| Crystal | Case | Theory | Remark | IS energy vs. isolated neutral passivated site + H₂(g) [eV] |
|---|---|---|---|---|
| N dangling bond (backed by two Si and one Ga) near the interface of Si₃N₄ on the polar faces of Al₀.₂₅Ga₀.₇₅N | 1.1 Å into the amorphous Si3N4 from interface 1, the metal face, (0001), of Al0.25Ga0.75N against Si3N4, total charge 0, reaction: N-H + H′2 → N-H′ + HH′ | HSE | one path at one site in one model; an end point may not be fully relaxed; the path dips below its start; not checked against measurements | 1.96 |